Calculated properties

Calculations on the point defect Br_S (site 1 of 3) in GaBa2LiS4 [P21/m] (1 in 16) with DD-PBE0 yield a calculated gap between the highest occupied and lowest unoccupied levels of 1.641 eV, a total magnetization of the cell of 1 Bohr magnetons and a maximum site-projected spin moment of 0.283 Bohr magnetons.
With vdW-DF2, we obtain for the point defect N_C in InZr6C [R-3] (1 in 4) a mean density of states in a window of roughly ±0.4 eV centred on EF of 1.015 states/eV per atom.
Calculations on the (110) Ni7Pt3 surface [Pmm2] (8.4 Å film) with PBEsol yield a net magnetization of 0.59 μ_B/atom.
With MACE-MPA-0 (machine-learned potential), we obtain for the (101) Bi2NiZr4 surface [I4/mcm] (6.9 Å film) a surface energy of 1.26 J/m².
Calculations on PdLaGe2 [Cmcm] with SCAN+rVV10 yield a mean density of states in a window of roughly ±0.4 eV centred on EF of 0.394 states/eV per atom.
Calculations on the neutral point defect V_Te (4-fold site) in HgCd2Te3 [C2] (24-atom cell, from the pure elements) with PET-OMAD-S+D3(BJ) (machine-learned potential) yield a ΔEf of 1.69 eV.
Calculations on the point defect As_Sb in Hf3Sb [P1] (1 in 8) with optB88-vdW (remark: doubtful: it includes the strain energy of another functional's geometry) yield a substitution energy of -1.18 eV.
With PBEsol, we obtain for the (100) SnPb4Se2Te3 surface [I4mm] (4.4 Å film) an E_vac − E_CBM of 3.61 eV.